DFT results

Ti3VNiZn (Imm2) by r2SCAN+rVV10 (remark: doubtful: the cell and its end members may not have kept one structure) -> alloy formation enthalpy from the P4/mmm parent compounds Ti4NiZn and V4NiZn 52.65 meV/atom
Ti2V2NiZn (I-4m2) by BEEF-vdW (remark: doubtful: the cell and its end members may not have kept one structure) -> alloy formation enthalpy from the P4/mmm parent compounds Ti4NiZn and V4NiZn 77.21 meV/atom